{"formula": "orthorhombic intermetallic LaV₂CoIr", "sg": "Cmcm", "xc": "BLYP", "DOS within ~0.2 eV of E_F [states/eV per atom]": 0.823}